amorphous SiO$_2$ with 4.1 OH per 100 Å² of surface, inhibitor layer of tris(dimethylamino)(methyl)silane (bound by SiMe(NMe2)3 + H* → SiC5H15N2* + C2H7N), 1.45 nm² cell; rev-vdW-DF2//r2SCAN+rVV10 (remark: r2SCAN+rVV10 missed its lab check on layers' densities and losses; one patch of a glass that a learned potential made; the slab has a lower form); coverage at saturation, defined by site exhaustion or by further molecules gaining over 0.7 eV less than the first: 1.4 molecules per nm²
amorphous Al$_2$O$_3$ with 7.2 OH per 100 Å² of surface, inhibitor layer of butyltrihydroxysilane (bound by Si(nBu)(OH)3 + OH* → SiC4H11O3* + H2O), 1.11 nm² cell; ωB97M-V//r2SCAN+rVV10 (remark: r2SCAN+rVV10 missed its lab check on layers' densities and losses; one patch of a glass that a learned potential made; sensitive to the site; the slab has a lower form); coverage at saturation, defined by site exhaustion or by further molecules gaining over 1.2 eV less than the first: 3.6 molecules per nm²